With r2SCAN meta-GGA, we obtain for a neutral O vacancy in LiTaO3 (rhombohedral, charge 0) (remark: this method missed its lab check) a formation energy relative to ½ O<sub>2</sub>(g) of 6.94 eV.

With r²SCAN+rVV10, we obtain for GaTaBr<sub>6</sub> in C2/m, #12 a single-layer thickness (outermost atoms, center to center) of 3.56 angstrom, a bulk interlayer spacing of 5.54 angstrom and a closest atomic contact between neighboring layers of 3.78 angstrom.

With HSE06 hybrid DFT, we obtain for the point defect Ba<sub>i</sub> in Ruddlesden–Popper Ba<sub>3</sub>Sn<sub>2</sub>O<sub>7</sub> (remark: further charges may be stable) a (2+/+) thermodynamic transition level above the valence band edge of 3.47 eV, a (2+/+) thermodynamic transition level below the conduction band edge of 0.07 eV, a (+/0) thermodynamic transition level above the valence band edge of 3.52 eV and a (+/0) thermodynamic transition level below the conduction band edge of 0.02 eV.

With r²SCAN with HSE06 band edges, we obtain for the point defect V<sub>O</sub> in beta-lithium orthophosphate (2a (0, 0.82, 0.83)) (remark: further charges may be stable) a N<sub>unpaired</sub> (q = +2) of 0.00, a N<sub>unpaired</sub> (q = +1) of 1 and a N<sub>unpaired</sub> (q = 0) of 0.00.

Calculations on a (001)-oriented surface of Ti<sub>2</sub>Co<sub>2</sub>Ir<sub>2</sub>GaAl in P-4m2, #115 (outermost layer a half layer of TiGa, subsurface CoIr) with r2SCAN meta-GGA yield a vacuum work function of 3.64 eV.

Calculations on a (111)-oriented surface of B1 scandium monosulphide (outermost layer S, subsurface Sc) with r2SCAN meta-GGA yield a vacuum work function of 5.31 eV.

Calculations on the point defect O<sub>i</sub> in ZnSn<sub>2</sub>O<sub>5</sub> in Cmcm, #63 (under the most favorable growth conditions for the defect) with r²SCAN with HSE06 band edges yield a formation energy with the Fermi level at midgap of 2.57 eV.

Calculations on Ca vacancy in CaMgB14 in Imma (in the growth that favours it most) with r²SCAN with HSE06 band edges yield a formation energy E<sub>f</sub> of the defect with charge +2 for a Fermi level at the top of the valence band of 1.12 eV, a formation energy E<sub>f</sub> of the defect with charge +1 for a Fermi level at the top of the valence band of 0.41 eV, a formation energy E<sub>f</sub> of the defect with charge 0 for a Fermi level at the top of the valence band of 0.81 eV, a formation energy E<sub>f</sub> of the defect with charge -1 for a Fermi level at the top of the valence band of 1.53 eV and a formation energy E<sub>f</sub> of the defect with charge -2 for a Fermi level at the top of the valence band of 2.82 eV.

Calculations on the point defect C<sub>O</sub> in La<sub>3</sub>ONS<sub>2</sub> in C2/m, #12 with r²SCAN with HSE06 band edges (remark: further charges may be stable) yield an E<sub>ZPL</sub> (electron capture, initial charge +3) of 1.52 eV, a relaxation energy for electron capture in charge state +3 of 1.06 eV, a mean energy of the phonons coupled to electron capture by a center of charge +3 of 18 meV, a lower bound on the Huang–Rhys factor S for electron capture in charge state +3 of 58.2 and a configuration-coordinate crossing-point barrier for electron capture by the +3 charge state of 0.05 eV.

Calculations on the (121) surface of Ba3SiO in Imma (ending in 2 Ba over Ba) with r²SCAN+rVV10 (remark: The ionisation energy lies outside the usual range, so it may be wrong) yield a specific surface energy of 0.59 J m⁻².

With r2SCAN meta-GGA, we obtain for the (001) surface of BaY2O4 in Pnma (ending in O over O and Ba) a surface relaxation Δz of the outer O atoms (relative to the slab center, outward positive) of -0.25 angstrom.

Calculations on the point defect Tl<sub>Li</sub> in Li<sub>5</sub>TlO<sub>4</sub> in P4<sub>2</sub>/nmc, #137 (8f site, fractional coordinates 0.12, 0.88, 0.25) with r²SCAN with HSE06 band edges (remark: further charges may be stable) yield a (2+/+) thermodynamic transition level above the valence band edge of 2.11 eV, a (2+/+) thermodynamic transition level below the conduction band edge of 1.19 eV, a (+/0) thermodynamic transition level above the valence band edge of 2.34 eV and a (+/0) thermodynamic transition level below the conduction band edge of 0.96 eV.